First-principles data

Compound & Space group & Functional & Mean electron mass [m_e] \\
\hline
TlPrP2S7 & P21/c & r2SCAN+rVV10 & 2.40 \\
Ca3WO5Cl2 & Pnma & r2SCAN & 2.60 \\